Calculated properties

tetragonal SnCdNa2Se4 in #82 was studied in r²SCAN, where its directional harmonic mean hole mass ⟨1/m_h*⟩⁻¹ equals 0.578 m₀.

rhombohedral ZnCd2MgTe4 in #160 was studied in r²SCAN, where its directional harmonic mean hole mass ⟨1/m_h*⟩⁻¹ equals 0.286 m₀.

Within r²SCAN, Mn2GeS4 in I-42m (remark: doubtful: it relaxed to a cell whose proportions differ from the given one's by over 8%) is found to have a directional harmonic mean hole mass ⟨1/m_h*⟩⁻¹ of 2.172 m₀, a VRH shear modulus G of 15.55 GPa, a modulus of elasticity (Hill average) of 40.79 GPa, a largest single-site spin moment (m_max) of 4.264 Bohr magnetons and a polycrystalline Poisson's ratio ν (Hill average) of 0.312. In the lab, Mn2GeS4 (orthorhombic, Pnma) shows an ordered moment of 4.7 μB (for Mn, 4.2 K).

Li3PO4 in P-3m1 was studied in rVV10 (remark: doubtful), where its directional harmonic mean hole mass ⟨1/m_h*⟩⁻¹ equals 3.264 m₀.

Within vdW-DF, rhombohedral AuLaS2 in #166 is found to have a directional harmonic mean hole mass ⟨1/m_h*⟩⁻¹ of 0.682 m₀.

tetragonal GeTiN2O in #107 was studied in r2SCAN+rVV10, where its directional harmonic mean hole mass ⟨1/m_h*⟩⁻¹ equals 0.634 m₀.

Within r²SCAN, monoclinic Cd2ZnC3N6 in #12 (remark: doubtful) is found to have a directional harmonic mean hole mass ⟨1/m_h*⟩⁻¹ of 0.874 m₀.

Within GGA-PBEsol, monoclinic KICl in #8 (remark: doubtful) is found to have a directional harmonic mean hole mass ⟨1/m_h*⟩⁻¹ of 1.343 m₀.

Within HSE, KNaPbHgCl6 in R3 is found to have a directional harmonic mean hole mass ⟨1/m_h*⟩⁻¹ of 0.942 m₀ and a mixing energy relative to K2PbHgCl6 and Na2PbHgCl6 in the R3 structure of 4.933 meV atom⁻¹.

Ca2MgSe3 in Immm was studied in WC, where its directional harmonic mean hole mass ⟨1/m_h*⟩⁻¹ equals 0.407 m₀ and its 50th-percentile optical transition energy equals 5.390 eV.

Within HSE, Ge2NiF6 in P-3 is found to have a directional harmonic mean hole mass ⟨1/m_h*⟩⁻¹ of 3.792 m₀ and a largest single-site spin moment (m_max) of 1.813 Bohr magnetons.

monoclinic YScLi2Se4 in #10 was studied in MGGAC, where its directional harmonic mean hole mass ⟨1/m_h*⟩⁻¹ equals 0.691 m₀.